RPBE//rev-vdW-DF2 gives the reaction Cu(P(CH3)3)(acac)* → Cu(CH3C(O)CHC(CH2)O)(P(CH3)3)* + H* on Al-terminated θ-CuAl2(001) precovered with 5.5 C2H5 per nm² (1.83 nm² cell, acac: acetylacetonate) (remark: the surface itself rearranges; the layer rearranges into a higher form than its reference, and a lower one may exist) an ETS relative to the gas-phase reactant of 4.69 eV.
r2SCAN on HSE06 geometries predicts that a nearest-neighbor F_O–F_O pair in rutile TiO2 (P42/mnm, tetragonal) (charge +1, spin 1/2, about C1 symmetry, nucleus: O with 3 Ti at 1.90 to 2.03 Å, 2.03 Å from the atom with the most spin) (remark: this charge is never the stable one; in a test radical the isotropic part was over 25% off the all-electron value) has an isotropic ¹⁷O hyperfine constant A_iso of 3.55 MHz and an A_dip(¹⁷O) (A∥ = A_iso + 2A_dip) of -1.47 MHz.
r2SCAN-D4/SMD//B3LYP-D4 with 12 explicit outer waters gives the reaction [TiO(C3H4O4)(H2O)4]²⁺ ⇌ [TiO(C3H3O4)(H2O)3]⁺ + H2O + H⁺ in aqueous solution (ligand, in any protonation state: malonate) (remark: the same calculation in ωB97M-V/SMD missed its lab check; the method's mean absolute error on like measurements is 2.6 log units) a −log Ka at 25 °C of -6.2.
r2SCAN+rVV10 predicts that the reaction O-H* + O-W(NtBu)2(NMe2)* → (O)2W(NtBu)2* + HNMe2 (later ligand exchange; following O-H* + W(NtBu)2(NMe2)2 → O-W(NtBu)2(NMe2)* + HNMe2; the grafted W is bonded to one O and two OH of the surface) on hydroxylated α-Al2O3(0001), with 15.3 bridging OH per nm² (simulation cell of area 1.37 nm²) (remark: this method missed its lab check on barriers) has an energy barrier of 0.09 eV and a reverse barrier from the adsorbed products of 0.11 eV.
HSE06 on r2SCAN geometries predicts that Be on Al's site at the threading edge (a-type) dislocation in AlN (P63mc, hexagonal) (Burgers vector 1/3⟨11-20⟩, line along [0001], glide plane (1-100), core structure: 4 ring, one defect per 10.0 Å of line) (remark: not checked against measurements) has a thermodynamically stable defect charge state at the core, midgap Fermi level of -1 e, a ground-state charge of the defect in bulk material away from the dislocation, EF at the middle of the band gap of -1 e, a core-site defect level (+1/0) above bulk Ev of 0.93 eV, a core-site defect level (0/-1) above bulk Ev of 1.54 eV and a Fermi level above the bulk VBM at which the defect in the bulk changes between charge states 0 and -1 of 1.00 eV.
DD-r2SCAN gives S on N's site next to Si on B's site in BN (F-43m) (in its lowest form at each charge) (remark: the pair may not be bound; not checked against measurements) a lowest principal value of the elastic dipole tensor for q = +1, EF = E_VBM (positive = expansive) of 37.3 eV, a middle eigenvalue of the elastic dipole tensor, charge state +1, EF at the valence band maximum (positive for lattice expansion) of 46.0 eV and an elastic dipole tensor, max. principal value (q = +1, EF at VBM, > 0 for expansion) of 46.0 eV.
DFT-PBEsol gives α-PbO2-type TiO2 with 1 Pb for Ti and 2 Ta for Ti in 16 formula units (lowest arrangement found, stress-free) (remark: the same calculation in r2SCAN+rVV10 missed its lab check; the rutile cell can't hold a distortion that may lower it; the α-PbO2-type cell is partly reconstructed; these methods wrongly put other TiO2 phases below rutile; the α-PbO2-type cell's phonons weren't tested) a total energy with respect to the rutile phase of -51.3 meV per formula unit.
transition-state theory on r2SCAN+rVV10 gives the reaction Si-H* + Mg(EtCp)2 → Si-Mg(EtCp)* + EtCpH (ligand exchange on a hydrogen-ended surface) on hydrogen-passivated Si(100)-2×1 surface with one H bonded to each dimer Si atom (simulation cell of area 1.18 nm²) (remark: not checked against measurements) a base-10 logarithm of the forward reaction rate constant (s⁻¹) from the adsorbed complex at 100 °C of -4.2, a base-10 logarithm of the forward reaction rate constant (s⁻¹) from the adsorbed complex at 200 °C of -0.6, a base-10 logarithm of the forward reaction rate constant (s⁻¹) from the adsorbed complex at 300 °C of 1.8 and a base-10 logarithm of the forward reaction rate constant (s⁻¹) from the adsorbed complex at 400 °C of 3.4.
harmonic transition-state theory on r2SCAN+rVV10//rev-vdW-DF2 predicts that the reaction RhCp(CO)2* → RhCp(CO)* + CO* on Rh(211) precovered with 7.3 CO per nm² (A = 1.78 nm²) (remark: the same calculation in rev-vdW-DF2 missed its lab check on clean surfaces' barriers; the slab's lower magnetic state isn't used; may be too fast, as any rise to the separated fragments isn't counted) has a log10(k1/s⁻¹), forward step, T = 200 °C of 11.5, a log10(k1/s⁻¹), forward step, T = 300 °C of 11.8, a log10(k1/s⁻¹), forward step, T = 400 °C of 12.0 and a base-10 logarithm of the reaction probability per incident gas molecule at 300 °C, if not blocked by the layer of 0.0.
r2SCAN+rVV10 predicts that the etch step (*Si)GeCl3 → *SiCl + GeCl2(g) (GeCl2 leaving; once the site has reacted with 2 HCl) on Cl-terminated Si0.5Ge0.5(100)-(2×1) with one Cl per dimer atom (Ge site with initial bond lengths Ge–Cl 2.15, 2.15, 2.15 Å and Ge–Si 2.43 Å, 2.15 and 2.43 Å bonds cleaved, 1.22 nm² cell) (remark: includes the strain of a crowded layer; may include the relief of strain in an etched pit; one random arrangement of the alloy) has a change in outward dipole moment per cell after the reaction step and removal of any gaseous product, relative to the surface before the step of 0.06 e Å.
binary-encounter-Bethe (BEB) theory on G0W0 levels//ωB97X-D3(BJ) predicts that gaseous Me2SO2 (name: dimethyl sulfone) (remark: this method missed its lab check) has a peak electron-impact TICS of 11.8 Å².
binary-encounter-Bethe (BEB) theory on G0W0 levels//ωB97X-D3(BJ) predicts that gaseous W(OMe)2 (name: dimethoxotungsten) (remark: not checked against measurements; a ground state's spin is unsure) has a total electron ionization cross section at 8 eV of 0.599 Å², a total electron ionization cross section at 10 eV of 1.80 Å², a total electron ionization cross section at 12 eV of 2.93 Å², a total electron ionization cross section at 15 eV of 4.89 Å², a total electron ionization cross section at 20 eV of 8.17 Å² and a total electron ionization cross section at 30 eV of 12.6 Å².
HSE06 ΔSCF gives an N atom (bonded to 1 Al at 1.81 Å and 3 Ga at 1.92 to 2.02 Å; 2.0 Å from the defect's centre; 1.5 Å into the Al0.25Ga0.75N from the interface at the metal face (0001) of Al0.25Ga0.75N) at a Ga dangling bond (backed by three N) (charge 0; spin moment 1 μB; 0.5 Å into the Al0.25Ga0.75N from the interface at the metal face (0001) of Al0.25Ga0.75N) in a stack of Al0.25Ga0.75N/SiO2 heterostructure formed on the polar surfaces of Al0.25Ga0.75N (remark: atoms' shifts narrowly missed their lab check; one small model of the interface; the mean of any spin-split line) a N 1s core-level shift (CLS) referenced to the same atom in the defect-free cell of -0.16 eV.
DFT-r2SCAN predicts that a Ga atom (bonded to 4 O; 3.84 Å from the defect) at an O vacancy (charge 0; the missing O was bonded to 3 Ga; nearest metals Ga at 1.6 Å, Ga at 1.7 Å, Ga at 2.3 Å, Ga at 2.9 Å and Ga at 3.1 Å) in amorphous indium-gallium oxide (1:2 In:Ga) (remark: not checked against measurements; a learned potential made the glass; with the core hole its sign may differ) has an initial-state Ga 1s binding energy relative to the average for gallium in the defect-free film of -0.14 eV and an initial-state contribution to the Ga 1s binding energy shift, referenced to the same atom with no defect present of 0.12 eV.
HISS gives O_i near the o-Hf0.5Zr0.5O2(100)/a-SiO2 interface (0.4 Å into the orthorhombic Hf0.5Zr0.5O2 from interface 2, bonded to 1 Hf + 1 Si + 1 Zr at charge +2, bonded to 1 Hf + 1 Si + 1 Zr at charge -2, Fermi level at the VBM of orthorhombic Hf0.5Zr0.5O2, against O2 molecules) (remark: one site in one model; its rebonding leaves an atom further out short of a bond; the defect moves or rebonds away from this site; its depth differs with its charge; not checked against measurements) an E_f (q = +2) of -3.24 eV.
DFT-r2SCAN gives Te on Si's site near the interface of pseudomorphic Si0.75Ge0.25 on Si(001) (2.0 Å into Si from interface 1, 4-fold Si-coordinated site) (remark: one site in one model; the same calculation in HSE06 missed its lab check) a disproportionation energy U_eff for 2 D^q → D^(q+1) + D^(q−1), q = +1 of 0.24 eV.